Q: What does RPBE give for phosphorus impurity at the CSL Σ9 (114)[1-10] symmetric tilt boundary in fcc rhodium (1 solute atom per 1.23 nm²) (remark: the same calculation in r2SCAN missed its lab check)?
A: The solute segregation energy to the lowest-energy site from a substitutional site in bulk Rh (negative if bound) is -0.89 eV.